BP (space group R-3m), (11-20) surface, 4.8 Å film
functional: PBEsol
remark: doubtful: it includes the strain energy of another functional's geometry
surface energy: 2.19 J/m2

Au-Ag compound AuAg3 (space group R-3m), (11-20) surface, 4.3 Å film
functional: PET-OMat-S (machine-learned potential)
surface energy: 0.88 J/m2

YB2C2 (space group P4/mbm), (101) surface, 10.2 Å film
functional: PBE
remark: doubtful: it includes the strain energy of another functional's geometry
surface energy: 1.97 J/m2

W-Mo compound W6Mo (space group R-3), (11-20) surface, 6.0 Å film
functional: MS2
remark: doubtful: it includes the strain energy of another functional's geometry
surface energy: 4.09 J/m2

HfSnO4 (space group P21/m), (100) surface, 11.3 Å film
functional: LDA
remark: doubtful: it includes the strain energy of another functional's geometry
surface energy: 1.76 J/m2

Nb2W3 (space group C2/m), (110) surface, 12.8 Å film
functional: PBEsol
surface energy: 3.42 J/m2

perovskite MgGeO3 (space group Pnma), (001) surface, 5.0 Å film
functional: LDA
surface energy: 1.58 J/m2

CdIn (space group Cmmm), (010) surface, 4.7 Å film
functional: PET-MAD-S 1.6 (machine-learned potential)
surface energy: 0.52 J/m2

aragonite-type SrCO3, (001) surface, 4.2 Å film
functional: PBEsol+D3(BJ)
remark: doubtful: it includes the strain energy of another functional's geometry
surface energy: 0.94 J/m2

ZnSiN2 (space group P3m1), (11-20) surface, 13.8 Å film
functional: PBE
surface energy: 0.83 J/m2

TiCo6Ge6 (space group P6/mmm), (10-11) surface, 11.4 Å film
functional: PBE
surface energy: 1.50 J/m2

cobalt nickel silicide (Co2NiSi6) (space group P-3m1), (10-10) surface, 9.8 Å film
functional: PBEsol
surface energy: 2.13 J/m2

ordered Hf0.5Ti0.5S2 (space group Cmmm), (010) surface, 4.2 Å film
functional: PBEsol
surface energy: 0.75 J/m2

ordered NiGe0.5Si0.5 (space group P2_1/m), (001) surface, 11.5 Å film
functional: PBE
surface energy: 1.35 J/m2

AgTaS3 (space group Cmcm), (110) surface, 13.2 Å film
functional: r2SCAN
remark: doubtful: it includes the strain energy of another functional's geometry
surface energy: 0.88 J/m2

yttrium scandium indium nitride (YSc2InN4) (space group I-4m2), (100) surface, 11.7 Å film
functional: PBE
surface energy: 0.90 J/m2

V2Nb4C3N3 (space group C2/m), (100) surface, 4.6 Å film
functional: PBE
remark: doubtful: it includes the strain energy of another functional's geometry
surface energy: 2.48 J/m2

tantalum tungsten oxide (TaWO4) (space group Cmmm), (010) surface, 10.6 Å film
functional: r2SCAN
surface energy: 1.67 J/m2

TaNbAsP (space group Imm2), (100) surface, 6.7 Å film
functional: PBEsol
surface energy: 2.64 J/m2

Ni-Al compound NiAl (space group Pmmn), (001) surface, 20.4 Å film
functional: r2SCAN
remark: doubtful: it includes the strain energy of another functional's geometry
surface energy: 1.36 J/m2

cadmium tin phosphide (CdSnP2) (space group R3m), (11-20) surface, 6.3 Å film
functional: PET-OMAD-S (machine-learned potential)
surface energy: 0.62 J/m2

calcium manganese silicide (CaMnSi) (space group P4/nmm), (100) surface, 9.8 Å film
functional: MACE-MPA-0 (machine-learned potential)
surface energy: 1.11 J/m2

Al2GaPAs2 (space group Imm2), (010) surface, 18.0 Å film
functional: SCAN
remark: doubtful: it includes the strain energy of another functional's geometry
surface energy: 0.90 J/m2

AuIn4 (space group Ccce), (110) surface, 5.7 Å film
functional: SevenNet-0 (machine-learned potential)
surface energy: 0.27 J/m2